harmonic transition-state theory on r2SCAN+rVV10//rev-vdW-DF2 run on the reaction Ru(CH2CHCHCH2)(CO)3* → Ru(CO)3* + CH2CHCHCH2* on Ru(0001) precovered with 10.1 O per nm², 1.59 nm² cell (remark: the same calculation in rev-vdW-DF2 missed its lab check on clean surfaces' barriers; the barrier may be too high, as the path starts above the reactants' lowest state; only an estimate, as no saddle converged; may be too fast, as any rise to the separated fragments isn't counted) finished: log10 of the reaction probability per collision from the gas (300 °C, if the layer doesn't block it) = 0.0
harmonic transition-state theory on RPBE//rev-vdW-DF2 run on the reaction Ir(C2H4)2(Cp)* → Ir(cyclo[CCHCHCHCH])(C2H4)2* + H* on Ir(111) precovered with 1.2 (Cp) per nm², 1.61 nm² cell (remark: any barrier to entering the layer is left out; may be too fast, as any rise to the separated fragments isn't counted) finished: log10 of the reaction probability per collision from the gas (300 °C, if the layer doesn't block it) = -13.3